[PET-OMat-S (machine-learned potential)] TiPtCuIn (F-43m): formation energy = -0.47 eV/atom
[r²SCAN] monoclinic Ca2AlGaSb2O10 (C2, No. 5): formation energy = -2.46 eV/atom
[HSE06] cubic CrSn4 (Im-3m, No. 229): formation energy = 0.16 eV/atom
[rev-vdW-DF2] rhombohedral TaNTe (R-3m, No. 166): formation energy = -0.82 eV/atom
[PBEsol] tetragonal Ba4Co2Ag2CN (I4/mmm, No. 139): formation energy = -0.17 eV/atom
[PBEsol] La2GaNiB2N2 (P-4m2): formation energy = -0.97 eV/atom
[PET-OMAD-S (machine-learned potential)] tetragonal BeZnS2 (I-42d, No. 122): formation energy = -0.96 eV/atom
[AM05] ZnB2GeO6 (R-3): formation energy = -2.06 eV/atom
[LDA] Pt2CuAl (P4/mmm): formation energy = -0.71 eV/atom
[PBEsol] tetragonal BaMg4Ga2Si (P4/mmm, No. 123): formation energy = -0.28 eV/atom
[SevenNet-l3i5 (machine-learned potential)] Ta3Ir2In3 (P-62m) (remark: doubtful: it relaxed to a cell whose proportions differ from the given one's by over 8%): formation energy = -0.22 eV/atom
[r²SCAN] tetragonal Ta2NbMo2Rh (I4/mmm, No. 139): formation energy = -0.28 eV/atom
[PET-OMat-S (machine-learned potential)] tetragonal Ag10CoNi (I4/mmm, No. 139): formation energy = 0.14 eV/atom
[AM05] trigonal Pd2CuSn2 (P-3m1, No. 164): formation energy = -0.37 eV/atom
[PET-OMAD-S (machine-learned potential)] orthorhombic TaNb5As2P4 (Imm2, No. 44): formation energy = -0.97 eV/atom
[r²SCAN+D3(BJ)-ATM] rhombohedral CaPdAlGe (R3m, No. 160): formation energy = -0.65 eV/atom
[SCAN] tetragonal barium aluminum tantalate (Ba2AlTaO6) (P4/mmm, No. 123) (remark: doubtful: it includes the strain energy of another functional's geometry): formation energy = -3.31 eV/atom
[optB88-vdW] cubic MgPd2Ag (Fm-3m, No. 225) (remark: doubtful: it includes the strain energy of another functional's geometry): formation energy = -0.43 eV/atom
[r²SCAN] Ru3Sb2 (P-3m1): formation energy = 0.14 eV/atom
[HSE06] rhombohedral Cd4SSe2Te (R3m, No. 160) (remark: doubtful: it includes the strain energy of another functional's geometry): formation energy = -0.54 eV/atom
[r²SCAN] trigonal Pd2AuIn3 (P-3m1, No. 164): formation energy = -0.41 eV/atom
[vdW-DF-cx] tetragonal LaYGeMoO8 (I-4, No. 82): formation energy = -2.82 eV/atom
[PET-OMat-S (machine-learned potential)] CsLuSeTe (R3m): formation energy = -1.50 eV/atom
[r²SCAN] orthorhombic PbZn4Se5 (Imm2, No. 44): formation energy = -0.73 eV/atom